Calculated properties

SOGGA predicts that orthorhombic Pt$_5$Re (space group Cmmm, no. 65) has a density of states within about 0.2 eV of the Fermi energy of 1.043 states/eV per atom.
DFT (PBEsol) predicts that hexagonal AuPt (space group P6$_3$/mmc, no. 194) has a density of states within about 0.2 eV of the Fermi energy of 0.593 states/eV per atom, a mean Fermi velocity ⟨v$_F$⟩ of 6.271 10⁵ m/s, a direction-averaged ω$_p$ of 6.678 eV, an intraband plasma frequency ω$_p$ (E ∥ ab) of 7.114 eV, an intraband plasma frequency ω$_p$ (E ∥ c) of 5.709 eV and an orientationally averaged ρλ figure of merit of 8.483 10⁻¹⁶ Ω m².
HSE06 hybrid DFT predicts that Sc2GeTe (space group P63/mmc) has a density of states within about 0.2 eV of the Fermi energy of 0.116 states/eV per atom.
TM gives cubic CuRuHf$_2$ (space group Fm$\bar{3}$m, no. 225) a density of states within about 0.2 eV of the Fermi energy of 0.695 states/eV per atom and a mean Fermi velocity ⟨v$_F$⟩ of 3.775 10⁵ m/s.